DFT results

tetragonal lithium indium gallium selenide Li2InGaSe4 in No. 82, at a pressure of 6 GPa by PBEsol → calculated bandgap 2.15 eV
antiperovskite Lu3InN by WC → electronic density of states near the Fermi level (within about 0.2 eV) 0.366 states/eV per atom
rhombohedral potassium sodium calcium bromide KNaCa2Br6 in No. 146 by MACE-MPA-0+D3(BJ) (machine-learned potential) → elastic constant C44 10.78 GPa, Voigt-Reuss-Hill Poisson ratio ν_VRH 0.328, isotropic aggregate V_P 3.236 km s⁻¹, S-wave velocity of the polycrystalline material 1.637 km s⁻¹, Θ_D (elastic) 171.0 K
trigonal magnesium cadmium mercury sulfide Mg2Cd3HgS6 in No. 156 by PBEsol → elastic constant C13 42.04 GPa, elastic constant C33 92.47 GPa, elastic constant C44 14.97 GPa, Voigt-Reuss-Hill Poisson ratio ν_VRH 0.368, isotropic aggregate V_P 4.298 km s⁻¹, S-wave velocity of the polycrystalline material 1.964 km s⁻¹